Simulation summary

Hf(N(CH3)2)3N adsorbed on Hf/N-terminated HfN(100) | rev-vdW-DF2 (remark: the program warned about an electronic state) | shortest adsorbate-to-substrate Hf–N bond distance: 2.44 angstrom | minimum Hf(ads)-Hf(surf) bond distance: 3.09 angstrom | shortest adsorbate-to-substrate N–Hf bond distance: 1.98 angstrom | longest hafnium-nitrogen bond length in the adsorbate: 2.32 angstrom | longest carbon-nitrogen bond length in the adsorbate: 1.48 angstrom